Calculated properties

We ran LDA on BeSnAs2 (R3m) and found that its formation energy is -0.06 eV per atom.